Computed values

(111)-cut slab of cubic ZrO$_2$ (P-43m) with 5 cationic layers and vacuum on both sides, at +1.5% biaxial strain, bare, held to its symmetry
functional: one-shot HSE06 on r2SCAN+rVV10 orbitals and geometries
remark: not checked against measurements
bulk energy difference ΔE (equally strained parent crystal minus unstrained monoclinic P21/c): 142.2 meV per cation

(111)-cut slab of cubic HfO$_2$ (P-43m) with 5 cationic layers and vacuum on both sides, at -1.5% biaxial strain, bare, held to its symmetry
functional: LDA on r2SCAN+rVV10 geometries
remark: not checked against measurements
bulk energy difference ΔE (equally strained parent crystal minus unstrained monoclinic P21/c): 128.1 meV per cation

unsupported 8-cation-layer Hf$_{0.5}$Zr$_{0.5}$O$_2$ (100) slab cleaved from the tetragonal P42/nmc phase, +1.5% equibiaxial strain, adsorbate-free, plane-by-plane Hf/Zr alternation, hkl relative to a 3.6 × 3.6 × 5.2 Å cell
functional: r2SCAN+rVV10
remark: not checked against measurements
bulk energy difference ΔE (equally strained parent crystal minus unstrained monoclinic P21/c): 107.5 meV per cation